With DFT-PBE, we obtain for tetragonal Al2AgCuS4 (No. 82) a m_e* of 0.21 m_0.